Computed values

compound, system, functional, remark, specific resistance added to the clean boundary's [fΩ m²], specific resistance [fΩ m²], mean electron reflection probability [%], Landauer conductance per area [×10¹⁵ S/m²]
Ta at the Σ5 (310)[001] symmetric tilt grain boundary in bcc W, "substituting for W, 3.15 solute atoms per nm²", PBEsol + spin-orbit coupling + Landauer transport, the same calculation in r2SCAN missed its lab check on pure metals' clean boundaries; may not be converged, 0.15, 1.39, 52.8, 0.3809
fcc Rh Σ3(112)[1-10] symmetric tilt GB with W solute, "substituted for Rh, areal solute concentration 5.65 atoms/nm²", PBEsol + Landauer transport, the same calculation in r2SCAN missed its lab check on pure metals' clean boundaries; the solute hardly binds there; the solute's site lies off the boundary plane; may not be converged, 0.201, 0.587, 57.4, 0.9784